At the optB88-vdW//rev-vdW-DF2 level, the reaction CH2C(O)CHC(CH2)O* → CH2C(CH)O* + CH2CO* on Ni(111) (remark: the same calculation in rev-vdW-DF2 missed its lab check) shows a barrier height from the adsorbed reactant to the transition state of 1.21 eV. According to optB88-vdW//rev-vdW-DF2, *Mo(NO) → *Mo + *NO on Mo(110) (remark: this method puts whole depositions too far uphill; a ligand is bound by another atom than usual) has a reaction energy with each species adsorbed separately of -0.01 eV. At the rev-vdW-DF2 level, an ordered monolayer of the thiol C18H38S (R-SH → RS* + ½ H2, R = octadecyl) on (111) face of bare rhodium (surface density 4.6 molecules per nm², 2 in each cell) shows a no. of gauche bonds in tails of 0 per cell, an average number of molecule–surface bonds of 2.5 per molecule and an average S(molecule)–Rh(surface) bond distance of 2.39 Å. At the r2SCAN ΔSCF on r2SCAN+rVV10 geometries level, a C atom (bonded to H, N and C, and to W of the surface; one of 2 alike) of intact adsorbed 1,3-dimethylimidazol-2-ylidene on clean (110) surface of tungsten (surface concentration Γ = 0.88 nm⁻²) (remark: its lab check passed, but had no case like this) shows a C 1s binding energy (referenced to the Fermi level, calibrated to one measured line) of 285.22 eV. At the rev-vdW-DF2 level, the reaction SiF2I2* → SiFI2* + F* on Si-terminated hexagonal MoSi2(10-11) (remark: not checked against measurements; an adsorbate has partly split) shows a reaction energy with each species adsorbed separately of -0.67 eV. According to transition-state theory on rev-vdW-DF2//r2SCAN+rVV10, the reaction O-H* + (O)2Hf(C5H5)(NMe2)* → (O)3Hf(C5H5)* + HNMe2 (later ligand exchange; following O-H* + HfCp(NMe2)3 → O-Hf(C5H5)(NMe2)2* + HNMe2 and then O-H* + O-Hf(C5H5)(NMe2)2* → (O)2Hf(C5H5)(NMe2)* + HNMe2; the grafted Hf is bonded to two O of the surface) on amorphous SiO₂ surface with an OH density of 4.1 nm⁻² (slab model with a 1.45 nm² lateral cell) (remark: r2SCAN+rVV10 missed its lab check on barriers; a lower path may exist; may be largely strain; one patch of a glass that a learned potential made) has a common logarithm of the reaction rate constant over the barrier (s⁻¹) at T = 100 °C of -20.7, a common logarithm of the reaction rate constant over the barrier (s⁻¹) at T = 200 °C of -13.9, a common logarithm of the reaction rate constant over the barrier (s⁻¹) at T = 300 °C of -9.5 and a common logarithm of the reaction rate constant over the barrier (s⁻¹) at T = 400 °C of -6.4. According to transition-state theory on rev-vdW-DF2//r2SCAN+rVV10, imidazole adsorbed on bare TiN(100) surface (1.16 nm² of surface per supercell) (remark: not checked against measurements; its electronic state is in doubt) has an activation energy of non-dissociative desorption at 250 °C (Arrhenius) of 0.91 eV, a log10 of the first-order rate constant for molecular desorption in s⁻¹ at 150 °C of 5.8, a log10 of the first-order rate constant for molecular desorption in s⁻¹ at 250 °C of 7.9, a log10 of the first-order rate constant for molecular desorption in s⁻¹ at 350 °C of 9.3 and a log10 of the first-order rate constant for molecular desorption in s⁻¹ at 450 °C of 10.3. At the DD-PBE0 on HSE06 geometries level, O on N's site in β-Si3N4 [P63/m] (charge -2, spin 1/2, on the N site with 3 Si at a mean 1.74 Å, about C1 symmetry, nucleus: Si with 4 N at 1.73 to 1.74 Å, 3.1 Å from the atom with the most spin) (remark: this charge is never the stable one; the isotropic part lacks core polarization) shows a Fermi-contact hyperfine coupling a for silicon-29 of -58.6 MHz and an anisotropic part b of the silicon-29 hyperfine interaction (where A∥ = a + 2b) of -3.06 MHz.